PBE+D3 predicts that AlBNAs (space group P-6m2, hexagonal) (under biaxial strain of +0.5% in the (0001) plane) has a harmonic mean of the directional hole effective masses of 1.016 m0, an E_strain of 1.224 meV per atom and an average of the two in-plane principal stresses (tension taken as positive) of 2.470 GPa.